Simulation summary

Within r2SCAN, ZnMnCr4S8 in F-43m is found to have a TD-DFT optical penetration depth δp at λ = 30.4 nm of 82.5 nm, a TD-DFT optical penetration depth δp at λ = 58.4 nm of 11.8 nm, a 30.4 nm reflectivity calculated with time-dependent DFT of 0.18 % and a 58.4 nm reflectivity calculated with time-dependent DFT of 14.7 %.
trigonal CeTh₂S₃ in P3̄m1 was studied in r2SCAN, where its TD-DFT optical penetration depth δp at λ = 30.4 nm equals 24.4 nm, its TD-DFT optical penetration depth δp at λ = 58.4 nm equals 9.9 nm, its 30.4 nm reflectivity calculated with time-dependent DFT equals 1.58 % and its 58.4 nm reflectivity calculated with time-dependent DFT equals 7.6 %.
UZrC2 in R-3m was studied in r2SCAN, where its TD-DFT optical penetration depth δp at λ = 30.4 nm equals 11.0 nm, its TD-DFT optical penetration depth δp at λ = 58.4 nm equals 11.0 nm, its 30.4 nm reflectivity calculated with time-dependent DFT equals 4.3 % and its 58.4 nm reflectivity calculated with time-dependent DFT equals 9.5 %.
cubic GdAl₂ in Fd3̄m was studied in r2SCAN, where its TD-DFT optical penetration depth δp at λ = 30.4 nm equals 26.2 nm, its TD-DFT optical penetration depth δp at λ = 58.4 nm equals 41.8 nm, its 30.4 nm reflectivity calculated with time-dependent DFT equals 0.73 % and its 58.4 nm reflectivity calculated with time-dependent DFT equals 0.64 %.
Within r2SCAN, orthorhombic MgCo₂Mn₂O₈ in Imm2 is found to have a TD-DFT optical penetration depth δp at λ = 30.4 nm of 11.7 nm, a TD-DFT optical penetration depth δp at λ = 58.4 nm of 6.8 nm, a 30.4 nm reflectivity calculated with time-dependent DFT of 1.43 % and a 58.4 nm reflectivity calculated with time-dependent DFT of 10.3 %.
triclinic Co(C₆H₆O₂N₄S)₂(NO₃)₂ in P1̄ was studied in r2SCAN, where its TD-DFT optical penetration depth δp at λ = 30.4 nm equals 25.0 nm, its TD-DFT optical penetration depth δp at λ = 58.4 nm equals 9.6 nm, its 30.4 nm reflectivity calculated with time-dependent DFT equals 0.68 % and its 58.4 nm reflectivity calculated with time-dependent DFT equals 7.34 %.
orthorhombic Ag₂FeSiSe₄ in Pmn2₁ was studied in r2SCAN, where its TD-DFT optical penetration depth δp at λ = 30.4 nm equals 40.0 nm, its TD-DFT optical penetration depth δp at λ = 58.4 nm equals 17.6 nm, its 30.4 nm reflectivity calculated with time-dependent DFT equals 0.22 % and its 58.4 nm reflectivity calculated with time-dependent DFT equals 4.8 %.
Within r2SCAN, hexagonal CaAl₂P₂ in P6₃/mmc is found to have a TD-DFT optical penetration depth δp at λ = 30.4 nm of 50.3 nm, a TD-DFT optical penetration depth δp at λ = 58.4 nm of 66.7 nm, a 30.4 nm reflectivity calculated with time-dependent DFT of 0.54 % and a 58.4 nm reflectivity calculated with time-dependent DFT of 2.5 %.
Within r2SCAN, hexagonal CaAuAs in P6₃/mmc is found to have a TD-DFT optical penetration depth δp at λ = 30.4 nm of 16.2 nm, a TD-DFT optical penetration depth δp at λ = 58.4 nm of 20.1 nm, a 30.4 nm reflectivity calculated with time-dependent DFT of 1.11 % and a 58.4 nm reflectivity calculated with time-dependent DFT of 2.5 %.
tetragonal RuO₂ in I4₁/amd was studied in r2SCAN, where its TD-DFT optical penetration depth δp at λ = 30.4 nm equals 12.6 nm, its TD-DFT optical penetration depth δp at λ = 58.4 nm equals 8.9 nm, its 30.4 nm reflectivity calculated with time-dependent DFT equals 1.51 % and its 58.4 nm reflectivity calculated with time-dependent DFT equals 6.4 %.
Within r2SCAN, orthorhombic Li₂La₂Si₃ in Cmcm is found to have a TD-DFT optical penetration depth δp at λ = 30.4 nm of 76.4 nm, a TD-DFT optical penetration depth δp at λ = 58.4 nm of 18.8 nm, a 30.4 nm reflectivity calculated with time-dependent DFT of 0.50 %, a 58.4 nm reflectivity calculated with time-dependent DFT of 2 % and a ratio of the absorption depth at 30.4 nm to that at 58.4 nm of 4.1.
NdIr2B2 in Fddd was studied in r2SCAN, where its TD-DFT optical penetration depth δp at λ = 30.4 nm equals 16.7 nm, its TD-DFT optical penetration depth δp at λ = 58.4 nm equals 7.7 nm, its 30.4 nm reflectivity calculated with time-dependent DFT equals 1.87 % and its 58.4 nm reflectivity calculated with time-dependent DFT equals 10.7 %.
orthorhombic NdB in Cmcm was studied in r2SCAN, where its TD-DFT optical penetration depth δp at λ = 30.4 nm equals 30.3 nm, its TD-DFT optical penetration depth δp at λ = 58.4 nm equals 14.3 nm, its 30.4 nm reflectivity calculated with time-dependent DFT equals 1.33 % and its 58.4 nm reflectivity calculated with time-dependent DFT equals 2.83 %.
tetragonal MgPt₅P in P4/mmm was studied in r2SCAN, where its TD-DFT optical penetration depth δp at λ = 30.4 nm equals 11.1 nm, its TD-DFT optical penetration depth δp at λ = 58.4 nm equals 6.1 nm, its 30.4 nm reflectivity calculated with time-dependent DFT equals 2.15 % and its 58.4 nm reflectivity calculated with time-dependent DFT equals 17.3 %.
Within r2SCAN, cubic Pt in Fm3̄m is found to have a TD-DFT optical penetration depth δp at λ = 30.4 nm of 8.6 nm, a TD-DFT optical penetration depth δp at λ = 58.4 nm of 3.6 nm, a 30.4 nm reflectivity calculated with time-dependent DFT of 3.83 % and a 58.4 nm reflectivity calculated with time-dependent DFT of 27.3 %.
Within r2SCAN, face-centered cubic Rh is found to have a TD-DFT optical penetration depth δp at λ = 30.4 nm of 12.2 nm, a TD-DFT optical penetration depth δp at λ = 58.4 nm of 3.7 nm, a 30.4 nm reflectivity calculated with time-dependent DFT of 2.14 % and a 58.4 nm reflectivity calculated with time-dependent DFT of 27.1 %.
Within r2SCAN, hexagonal UIr₃B₂ in P6/mmm is found to have a TD-DFT optical penetration depth δp at λ = 30.4 nm of 14.6 nm, a TD-DFT optical penetration depth δp at λ = 58.4 nm of 5.3 nm, a 30.4 nm reflectivity calculated with time-dependent DFT of 2.6 % and a 58.4 nm reflectivity calculated with time-dependent DFT of 20.8 %.
Within r2SCAN, ordered scheelite-type Bi₃FeMo₂O₁₂ is found to have a TD-DFT optical penetration depth δp at λ = 30.4 nm of 15.9 nm, a TD-DFT optical penetration depth δp at λ = 58.4 nm of 11.0 nm, a 30.4 nm reflectivity calculated with time-dependent DFT of 0.61 % and a 58.4 nm reflectivity calculated with time-dependent DFT of 6.65 %.
BaMnSe2 in Pnma was studied in r2SCAN, where its TD-DFT optical penetration depth δp at λ = 30.4 nm equals 75.7 nm, its TD-DFT optical penetration depth δp at λ = 58.4 nm equals 10.1 nm, its 30.4 nm reflectivity calculated with time-dependent DFT equals 0.30 % and its 58.4 nm reflectivity calculated with time-dependent DFT equals 8.7 %.
MnSc4Se7 in Cm was studied in r2SCAN, where its TD-DFT optical penetration depth δp at λ = 30.4 nm equals 17.0 nm, its TD-DFT optical penetration depth δp at λ = 58.4 nm equals 22.8 nm, its 30.4 nm reflectivity calculated with time-dependent DFT equals 0.73 % and its 58.4 nm reflectivity calculated with time-dependent DFT equals 7 %.
zinc-blende BeS in F-43m was studied in r2SCAN, where its TD-DFT optical penetration depth δp at λ = 30.4 nm equals 266.8 nm, its TD-DFT optical penetration depth δp at λ = 58.4 nm equals 11.2 nm, its 30.4 nm reflectivity calculated with time-dependent DFT equals 0.37 % and its 58.4 nm reflectivity calculated with time-dependent DFT equals 22.3 %.
Within r2SCAN, rock-salt SrS in Fm-3m is found to have a TD-DFT optical penetration depth δp at λ = 30.4 nm of 41.7 nm, a TD-DFT optical penetration depth δp at λ = 58.4 nm of 14.2 nm, a 30.4 nm reflectivity calculated with time-dependent DFT of 0.92 % and a 58.4 nm reflectivity calculated with time-dependent DFT of 2.8 %.
Within r2SCAN, cubic Sr₂FeMoO₆ in Fm3̄m is found to have a TD-DFT optical penetration depth δp at λ = 30.4 nm of 11.5 nm, a TD-DFT optical penetration depth δp at λ = 58.4 nm of 8.2 nm, a 30.4 nm reflectivity calculated with time-dependent DFT of 1.69 % and a 58.4 nm reflectivity calculated with time-dependent DFT of 7 %.
monoclinic MnCr₂S₄ in C2/m was studied in r2SCAN, where its TD-DFT optical penetration depth δp at λ = 30.4 nm equals 83.1 nm, its TD-DFT optical penetration depth δp at λ = 58.4 nm equals 11.2 nm, its 30.4 nm reflectivity calculated with time-dependent DFT equals 0.19 % and its 58.4 nm reflectivity calculated with time-dependent DFT equals 19.3 %.
Ba2PtAl in R3m was studied in r2SCAN, where its TD-DFT optical penetration depth δp at λ = 30.4 nm equals 42.7 nm, its TD-DFT optical penetration depth δp at λ = 58.4 nm equals 9.7 nm, its 30.4 nm reflectivity calculated with time-dependent DFT equals 0.35 % and its 58.4 nm reflectivity calculated with time-dependent DFT equals 5.7 %.
Within r2SCAN, orthorhombic Hf₃SiC in Cmcm is found to have a TD-DFT optical penetration depth δp at λ = 30.4 nm of 7.7 nm, a TD-DFT optical penetration depth δp at λ = 58.4 nm of 22.6 nm, a 30.4 nm reflectivity calculated with time-dependent DFT of 2.47 % and a 58.4 nm reflectivity calculated with time-dependent DFT of 10.1 %.
Within r2SCAN, MgMoO4·H2O in P-1 is found to have a TD-DFT optical penetration depth δp at λ = 30.4 nm of 22.7 nm, a TD-DFT optical penetration depth δp at λ = 58.4 nm of 10.6 nm, a 30.4 nm reflectivity calculated with time-dependent DFT of 0.38 % and a 58.4 nm reflectivity calculated with time-dependent DFT of 5.7 %.
orthorhombic Pu₄C₂Cl₅ in Immm was studied in r2SCAN, where its TD-DFT optical penetration depth δp at λ = 30.4 nm equals 24.4 nm, its TD-DFT optical penetration depth δp at λ = 58.4 nm equals 9.4 nm, its 30.4 nm reflectivity calculated with time-dependent DFT equals 0.92 % and its 58.4 nm reflectivity calculated with time-dependent DFT equals 6.9 %.
Zn2SiO5 in Imm2 was studied in r2SCAN, where its TD-DFT optical penetration depth δp at λ = 30.4 nm equals 20.6 nm, its TD-DFT optical penetration depth δp at λ = 58.4 nm equals 11.3 nm, its 30.4 nm reflectivity calculated with time-dependent DFT equals 0.62 % and its 58.4 nm reflectivity calculated with time-dependent DFT equals 5.8 %.
Within r2SCAN, orthorhombic CaRu₂SiC in Cmcm is found to have a TD-DFT optical penetration depth δp at λ = 30.4 nm of 18.6 nm, a TD-DFT optical penetration depth δp at λ = 58.4 nm of 12.2 nm, a 30.4 nm reflectivity calculated with time-dependent DFT of 1.47 %, a 58.4 nm reflectivity calculated with time-dependent DFT of 6.9 % and a ratio of the absorption depth at 30.4 nm to that at 58.4 nm of 1.52.
Na2BaSi2O6 in P21 was studied in r2SCAN, where its TD-DFT optical penetration depth δp at λ = 30.4 nm equals 27.2 nm, its TD-DFT optical penetration depth δp at λ = 58.4 nm equals 7.6 nm, its 30.4 nm reflectivity calculated with time-dependent DFT equals 0.50 %, its 58.4 nm reflectivity calculated with time-dependent DFT equals 8.9 % and its ratio of the absorption depth at 30.4 nm to that at 58.4 nm equals 3.6.
orthorhombic Sc₂CoP in Amm2 was studied in r2SCAN, where its TD-DFT optical penetration depth δp at λ = 30.4 nm equals 7.8 nm, its TD-DFT optical penetration depth δp at λ = 58.4 nm equals 24.3 nm, its 30.4 nm reflectivity calculated with time-dependent DFT equals 2.8 % and its 58.4 nm reflectivity calculated with time-dependent DFT equals 4.6 %.